Simulation summary

Hf2Ir5Pt in Pbam | r2SCAN | mean atoms-in-molecules (AIM) charge on Hf 1.91 e | mean atoms-in-molecules (AIM) charge on Ir -0.62 e | mean atoms-in-molecules (AIM) charge on Pt -0.73 e
monoclinic PbTiO3 (lead titanium oxide) in P21/m | r2SCAN+rVV10 | mean Bader basin volume V_Bader of Pb 22.5 Å3 | mean Bader basin volume V_Bader of Ti 7.2 Å3 | mean Bader basin volume V_Bader of O 13.3 Å3